polar orthorhombic (Pca21) Hf$_{0.5}$Zr$_{0.5}$O$_{2}$ with Eu on 12.5% of the cation sites and compensating vacancies on 3.12% of the O sites (zero stress, single Hf$_{14}$Zr$_{14}$Eu$_{4}$O$_{62}$ SQS, homogeneous polarization switching via Pbcm, O ions crossing the cation planes) was studied in r²SCAN (remark: not checked against measurements), where its ΔE$_{sw}$ (switching barrier) equals 170.9 meV per formula unit, its energy of the switched state relative to the initial state, with the dopant sites unchanged equals 27.5 meV per formula unit and its half the switched polarization along c equals 70.0 μC/cm2.
An O atom (bonded to 2 In and 1 Ga; 3.60 Å from the defect) at an O vacancy holding two H (charge +2; as one H on metal and a hydroxyl; the missing O was bonded to 1 In and 2 Ga; nearest metals Ga at 1.8 Å, In at 2.2 Å, Ga at 2.5 Å, Ga at 3.4 Å and Ga at 3.8 Å) in amorphous oxide with a metal composition of In:Ga:Zn = 2:3:1 was studied in r²SCAN (remark: such values missed their lab check; a learned potential made the glass), where its NQCC C_Q for ¹⁷O equals 4.60 MHz and its electric field gradient asymmetry parameter equals 0.74.
MeSH adsorbed on Si(111), with one H on each top Si atom (associative (non-dissociative) adsorption at 0.87 nm⁻²) was studied in r2SCAN+rVV10, where its Bader charge on the adsorbate (net, positive for electron loss) equals 0.00 e and its adsorption-induced vacuum level shift equals 0.01 eV.
As on C's site next to interstitial C in C [Fd-3m] (charge 0, spin 1/2, about Cs symmetry, nucleus: C with 3 C at 1.33 to 1.40 Å, part of the defect and with the most spin) was studied in HSE06 (remark: its atoms moved far from the named sites), where its ¹³C isotropic hyperfine parameter a$_{iso}$ equals 80.4 MHz, its dipolar part of the ¹³C hyperfine interaction, (A∥ − A$_{iso}$)/2 equals 78.9 MHz, its spin density integrated over the atom's Voronoi cell equals 0.661 electrons, its PAW-sphere s spin population of the atom equals 0.025 electrons and its p-orbital spin population in the atom's PAW sphere equals 0.425 electrons.
Within HSE06, interstitial Si in 4H-SiC [P63mc] (4H polytype, charge +1, spin 1/2, about C1 symmetry, nucleus: C with 5 Si at 1.84 to 2.05 Å, 2.02 Å from the atom with the most spin) (remark: this charge is never the stable one; probably depends on the cell's size; sensitive to the k-mesh) is found to have a principal ¹³C hyperfine coupling constant of smallest magnitude of 63.6 MHz, a principal ¹³C hyperfine coupling constant of intermediate magnitude of 65.4 MHz, a principal ¹³C hyperfine coupling constant of largest magnitude of 66.8 MHz and a core polarisation term of the ¹³C isotropic HFCC of 2.60 MHz.
Within r2SCAN+rVV10, one Mo atom adsorbed on two Cu monolayers grown pseudomorphically on Pt(111) (remark: not checked against measurements; the adatom is metastable, as it's lower once it enters or rearranges the surface; it may sink or react before it hops; it's partly embedded in the top layer; the program warned about an electronic state; functionals disagree on its spin; the slab's magnetism may be an artefact; the added element's arrangement is assumed) is found to have a ΔE$_{hop}$, easy direction of 0.210 eV and an energy barrier for the exchange mechanism with a surface atom of 0.041 eV.
a germanium vacancy close to the Ge(001)/GeO$_{2}$ interface (distance to interface 1: 3.5 Å, within Ge, site coordination: 4 Ge, Fermi level: Ge VBM, reference phase: Ge) was studied in HISS (remark: one site in one model; not checked against measurements), where its ΔE$_{f}$, charge state -3 equals 5.45 eV and its ΔE$_{f}$, charge state -4 equals 6.75 eV.
[Co(C$_{3}$H$_{4}$N$_{2}$)(H$_{2}$O)$_{5}$]3+ = [Co(C$_{3}$H$_{4}$N$_{2}$)(OH)(H$_{2}$O)$_{4}$]2+ + H+ (aqueous) (ligand, in any protonation state: imidazole) was studied in PBE0-D3(BJ)/SMD//B3LYP-D4 with no outer waters and a literature proton hydration energy (remark: the same calculation in ωB97M-V/SMD missed its lab check; the method's mean absolute error on like measurements is 4.1 log units; a species may have a lower form), where its dissociation constant (pKa, 25 °C) equals -3.1.